Simulation summary

ωB97M-V without VV10//ωB97X-D3(BJ) predicts that gaseous SnH2(OH2) (name: aquadihydridotin) (remark: not checked against measurements) has a mean electronic polarisability at zero frequency of 8.85 Å^3.

ωB97M-V without VV10//ωB97X-D3(BJ) predicts that gaseous SbOF2 (name: difluorooxoantimony) (remark: not checked against measurements) has a mean electronic polarisability at zero frequency of 6.15 Å^3.

ωB97M-V without VV10//ωB97X-D3(BJ) predicts that gaseous GaH(OMe)2 (name: hydridodimethoxogallium) (remark: not checked against measurements) has a mean electronic polarisability at zero frequency of 9.23 Å^3.

ωB97M-V without VV10//ωB97X-D3(BJ) predicts that gaseous PH2(tBu) (name: (tert-butyl)phosphine) (remark: not checked against measurements) has a mean electronic polarisability at zero frequency of 11.8 Å^3.